compound & symmetry & functional & E_f [eV/atom] & observed \\
\hline
Ta2LaNaO7 & Ima2 & r2SCAN meta-GGA & -3.20 & - \\
IrCs4Si22 & P42/mmc & r2SCAN meta-GGA & -0.03 & - \\
BiBa4LiTe3 & Pbcm & r²SCAN+rVV10 & -1.72 & - \\
Pt2IrMo & C2/m & r2SCAN meta-GGA & -0.29 & - \\
TaCuO3 & R-3 & HSE06 hybrid DFT & -2.09 & - \\
NbAlTe2Br5 & C2/m & r²SCAN+rVV10 & -0.90 & - \\
K8Na2In2OS7 & P1 & r²SCAN+rVV10 & -1.32 & - \\
Pb4O7 & R-3 & HSE06 hybrid DFT & -0.75 & - \\
Cu2Se & P-3m1 & DFT (PBEsol) & -0.06 & Cu2Se (phase not stated): formation enthalpy = -59.4 kJ/mol (298 K) \\
Ni4La7Sb3Te6 & P31m & r²SCAN+rVV10 & -1.29 & - \\
Li2YBiTe & P-3m1 & r²SCAN+D4 & -1.10 & - \\
Fe4Pt5 & I4/mmm & r2SCAN meta-GGA & -0.25 & - \\